Simulation summary

Formula, System, Theory, Remark, Oxygen-17 quadrupolar coupling C_Q [MHz], Asymmetry ηQ of the quadrupole coupling tensor
amorphous InGaZnO4 (a-InGaZnO4), "O atom (neighbours Ga at 1.97 Å (which has 4 O), Ga at 1.99 Å (4 O), Ga at 2.02 Å (4 O), Zn at 2.20 Å (5 O); 2.43 Å from the defect) at an O vacancy (charge +2; the missing O was bonded to 1 Ga and 2 Zn; nearest metals Zn at 1.9 Å, Ga at 2.1 Å, Zn at 2.6 Å, Zn at 2.8 Å and Zn at 3.3 Å)", HSE06 on r²SCAN geometries, "such values missed their lab check; a learned potential made the glass; the sign means little, as η is near 1", -3.23, 0.96